Simulation summary

According to ωB97M-V/C-PCM//B3LYP-D4, the wet-etch step in which HCl in water breaks the Ti-O bond of the TiO$_{2}$ cluster model Ti(OH)$_{2}$F-OTi(OH)$_{3}$ (explicit solvation by 3 extra waters, 1 molar etchant in preassociated form, bond from metal to entering group formed first) (remark: this method missed its lab check; the change with temperature is unreliable; a lower path may exist; the metal has fewer neighbors than in many solids, so may react far more easily than its film; the metal may hold too few waters; ωB97M-V's barriers on metals are below measured ones; forms with a further bridge, which can be much lower, were left out) has a base-10 logarithm of the per-bond Eyring rate in s⁻¹ at 80 °C and a pre-associated etchant concentration of 1 mol L⁻¹ of 4.2.

According to LC-ωPBE-D3(BJ)/SMD//B3LYP-D4, HF-induced splitting of Si(OH)$_{3}$-GeH$_{3}$ (SiGe model cluster) at its Si–Ge bond with H$_{3}$O⁺ as co-reactant under aqueous conditions (associative reaction path, 1 M etchant as a preformed complex, 3 added explicit waters) (remark: this method missed its lab check; the change with temperature is unreliable; ωB97M-V's barriers for Ge and SiGe are far above those from measured etch rates) has a base-10 logarithm of the per-bond Eyring rate in s⁻¹ at 80 °C and a pre-associated etchant concentration of 1 mol L⁻¹ of -3.0.